First-principles data

| compound | symmetry | case | functional | remark | substitution energy [eV] |
|---|---|---|---|---|---|
| Zr2S3Se | P3m1 | I substituting for S (site 1 of 3), 1 in 12 | PBE+D3(BJ) | - | 0.56 |
| Sb$_4$Se$_3$Te$_3$ | #2 | substitutional phosphorus on the selenium site (6-fold site), substitution level 1/9 | LDA | doubtful | 1.10 |
| HfTiO$_4$ | #119 | substitutional indium on the hafnium site, substitution level 1/5 | vdW-DF-cx | doubtful: it includes the strain energy of another functional's geometry | 8.18 |
| Li$_6$SbBi | #166 | substitutional zinc on the lithium site (next to 1 Bi, 10 Li and 3 Sb), -0.5% biaxial strain in the (0001) plane (cubic {111}), 1 in 24 substituted | GGA-PBE | doubtful: it includes the strain energy of another functional's geometry | 1.54 |